Calculated properties

PBE predicts that NbSiC2 (No. 186) has a density of states within about 0.2 eV of the Fermi energy of 0.427 states/eV per atom. PBE predicts that intermetallic PdAu6CoIn2 (No. 156) (remark: not the ground state; doubtful) has a density of states within about 0.2 eV of the Fermi energy of 0.702 states/eV per atom. PBE gives Gd2CuO4 (gadolinium copper oxide) (No. 139) (+3% biaxial strain in the (001) plane) (remark: doubtful) a density of states within about 0.2 eV of the Fermi energy of 0.150 states/eV per atom and a spin polarization near E_F of 24.40 %. PBEsol gives Ca2SrIrO6 (calcium strontium iridium oxide) (No. 225) a density of states within about 0.2 eV of the Fermi energy of 0.544 states/eV per atom, a spin polarization near E_F of 8.63 % and a largest local magnetic moment (spin contribution) of 0.866 μB. r²SCAN predicts that intermetallic CoPdNi (No. 156) has a density of states within about 0.2 eV of the Fermi energy of 1.023 states/eV per atom, an avg. Fermi velocity v_F of 3.467 10⁵ m/s, a spin polarization near E_F of -72.16 % and a largest local magnetic moment (spin contribution) of 2.025 μB. TPSS gives BiSb (bismuth antimonide) (No. 194) (remark: doubtful) a density of states within about 0.2 eV of the Fermi energy of 0.450 states/eV per atom. LDA predicts that intermetallic MoRu (No. 187) (+2.4% biaxial strain in the (0001) plane, other dimensions held) has a density of states within about 0.2 eV of the Fermi energy of 1.004 states/eV per atom, an avg. Fermi velocity v_F of 4.662 10⁵ m/s, a ΔE vs. the undeformed cell of 35.25 meV/atom and an average of the two in-plane principal stresses (tension taken as positive) of 15.83 GPa. PBEsol predicts that TaNbAsP (No. 44) (-2.4% biaxial strain in the (100) plane, other dimensions held) (remark: doubtful: the k-mesh, or the interpolation on it, may be too coarse) has a density of states within about 0.2 eV of the Fermi energy of 0.138 states/eV per atom. PBE predicts that GaAl7 (Cmmm) (-1% uniaxial strain along [010]) has a density of states within about 0.2 eV of the Fermi energy of 0.422 states/eV per atom. PW91 gives LiIrAl2 (Fm-3m) a density of states within about 0.2 eV of the Fermi energy of 0.391 states/eV per atom and an avg. Fermi velocity v_F of 7.625 10⁵ m/s. rSCAN gives Sn2GeC (P-4m2) (+2% biaxial strain in the (001) plane) (remark: doubtful) a density of states within about 0.2 eV of the Fermi energy of 0.083 states/eV per atom. r²SCAN gives intermetallic CoAu2Cu (No. 12) a density of states within about 0.2 eV of the Fermi energy of 0.484 states/eV per atom, an avg. Fermi velocity v_F of 4.885 10⁵ m/s, a spin polarization near E_F of -48.13 % and a largest local magnetic moment (spin contribution) of 2.061 μB. PBE gives CoFe (Cmmm) a density of states within about 0.2 eV of the Fermi energy of 0.856 states/eV per atom, a spin polarization near E_F of -65.42 %, a largest local magnetic moment (spin contribution) of 2.589 μB and a relative energy E_rel (reference: R-3m structure) of -80.11 meV/atom. When Fe0.5Co0.5 (alloy) is measured, the ordered moment is 2.9 μB (for Fe, neutron diffraction). PBEsol predicts that a 2D form of CoFePBr has a density of states within about 0.2 eV of the Fermi energy of 0.640 states/eV per atom. LDA gives Si4GeC3 (P-43m) (remark: doubtful) a density of states within about 0.2 eV of the Fermi energy of 0.110 states/eV per atom. PBE+D3(BJ) predicts that NbPtSSe3 (No. 156) (on the lattice of VPtSSe3) has a density of states within about 0.2 eV of the Fermi energy of 0.529 states/eV per atom. PBE predicts that InCuH2O2 (No. 115) has a density of states within about 0.2 eV of the Fermi energy of 0.113 states/eV per atom. rev-vdW-DF2 gives InPbS (R-3m) (at 1 GPa) a density of states within about 0.2 eV of the Fermi energy of 0.560 states/eV per atom. r²SCAN gives PtCoSi2 (platinum cobalt silicide) (No. 123) a density of states within about 0.2 eV of the Fermi energy of 0.539 states/eV per atom and an avg. Fermi velocity v_F of 5.544 10⁵ m/s. PBEsol gives hexagonal Co2Ge (P63/mmc) a density of states within about 0.2 eV of the Fermi energy of 1.114 states/eV per atom. LDA gives intermetallic Fe2Co3Ni3 (No. 115) a density of states within about 0.2 eV of the Fermi energy of 0.845 states/eV per atom, a spin polarization near E_F of -52.14 % and a largest local magnetic moment (spin contribution) of 2.668 μB. PBE+D2 gives 1T-TiSe2 (-1.5% biaxial strain in the (0001) plane) a density of states within about 0.2 eV of the Fermi energy of 0.324 states/eV per atom and an avg. Fermi velocity v_F of 4.500 10⁵ m/s. PBE predicts that Zr2Mo2Si3Ge (No. 6) (on the lattice of Zr2Ta2Si3Ge) has a density of states within about 0.2 eV of the Fermi energy of 0.728 states/eV per atom. r²SCAN gives a 2D form of TaTeSe a density of states within about 0.2 eV of the Fermi energy of 0.837 states/eV per atom.